Simulation summary

At the r2SCAN level, an O vacancy with added H and OH near the interface of SiO2 on the polar faces of 4H-SiC (0.7 Å into the amorphous SiO2 from interface 2, the C face, (000-1), of 4H-SiC against SiO2) (remark: one site in one model; a lower structure may be missing; its depth differs with its charge; not checked against measurements) shows a binding energy (positive if bound) relative to a free H atom and a free OH radical (charge 0 before and after) of 8.29 eV, a binding energy (positive if bound) relative to a free H atom and a free OH radical (Fermi level at the VBM of 4H-SiC) of 8.29 eV, a binding energy (positive if bound) relative to a free H atom and a free OH radical (Fermi level at mid-gap of 4H-SiC) of 8.29 eV and a binding energy (positive if bound) relative to a free H atom and a free OH radical (Fermi level at the CBM of 4H-SiC) of 8.29 eV.